{"formula": "amorphous Al₂O₃ film on amorphous InGaZnO₄", "case": "Al atom (bonded to 4 O at 1.77 to 1.96 Å and 1 F at 1.78 Å; bonded to the added F; 3.3 Å into the amorphous Al2O3 from the interface) at an O vacancy with added 2 F (charge 0; 5.6 Å into the amorphous Al2O3 from the interface) in a stack", "xc": "HSE06 ΔSCF", "remark": "atoms' shifts narrowly missed their lab check; one small model of the interface; the frozen core made Al's shifts 12% off in test molecules", "core-level Al 2p binding-energy shift (relative to the mean line inside the amorphous Al2O3 without the defect) [eV]": 0.64}
{"formula": "amorphous ZrO2 on amorphous Al2O3", "case": "Al atom (bonded to 4 O at 1.73 to 1.75 Å; 5.6 Å into the amorphous Al2O3 from the interface) in a stack", "xc": "HSE06 ΔSCF", "remark": "atoms' shifts narrowly missed their lab check; one small model of the interface; the frozen core made Al's shifts 12% off in test molecules", "core-level Al 2p binding-energy shift (relative to the mean line inside the amorphous Al2O3) [eV]": -0.30}